First-principles data

glassy InGaZnO₄, Zn atom (bonded to 4 O and 1 H; to 5 O without the defect; 1.80 Å from the defect) at an O vacancy holding two H (charge 0; as two H on metals; the missing O was bonded to 2 In, 1 Ga and 1 Zn; nearest metals Ga at 2.1 Å, In at 2.2 Å, Zn at 2.3 Å, In at 2.5 Å and Zn at 3.2 Å) / LAK on r2SCAN geometries (remark: such values missed their lab check; a learned potential made the glass; the sign means little, as η is near 1) / ⁶⁷Zn quadrupolar coupling constant C_Q -19.4 MHz